Simulation summary

amorphous multicomponent oxide with In, Ga and Zn cations in a mole ratio of 1:1:2, Zn atom (bonded to 4 O; 3.95 Å from the defect) at interstitial H (charge +1; as a hydroxyl; nearest metals Zn at 2.3 Å, In at 2.6 Å, In at 2.8 Å, Ga at 2.8 Å and Zn at 3.3 Å)
functional: DFT (r2SCAN)
remark: such values missed their lab check; a learned potential made the glass
nuclear quadrupole coupling constant C_Q of ⁶⁷Zn: 20.7 MHz
asymmetry ηQ of the quadrupole coupling tensor: 0.59

amorphous InGaZnO₄, Zn atom (bonded to 5 O; 3.88 Å from the defect) at an O vacancy holding two H (charge +2; as one H on metal and a hydroxyl; the missing O was bonded to 2 In and 1 Ga; nearest metals Ga at 1.8 Å, In at 2.1 Å, In at 3.0 Å, Ga at 3.7 Å and Ga at 3.7 Å)
functional: DFT (r2SCAN)
remark: such values missed their lab check; a learned potential made the glass
nuclear quadrupole coupling constant C_Q of ⁶⁷Zn: 14.9 MHz
asymmetry ηQ of the quadrupole coupling tensor: 0.51